DFT results

| Crystal | Space group | Theory | Remark | Formation energy per atom [eV/atom] |
|---|---|---|---|---|
| In2Ga2PSb3 | P3m1 | DFT (r2SCAN) | - | -0.2 |
| GaIn₅PAs₅ | Cm, monoclinic | SevenNet-0 (machine-learned potential) | - | -0.2 |
| CaIr₂In₇ intermetallic | I4/mmm, tetragonal | r2SCAN+SOC | doubtful: it includes the strain energy of another functional's geometry | -0.3 |
| La5Ir2Zn5 | C2/m | DFT (r2SCAN) | - | -0.5 |